[DFT (r2SCAN)] OsInLi₄O₆ [C2]: me* (DOS) = 6.8 m₀, effective density of states in the conduction band at room temperature = 4.5e+20 cm⁻³, spacing of the two lowest conduction bands in the spin channel of the CBM = 0.09 eV, hole mass = 6.4 m₀, hole DOS effective mass = 8.9 m₀, effective valence band density of states (300 K) = 6.7e+20 cm⁻³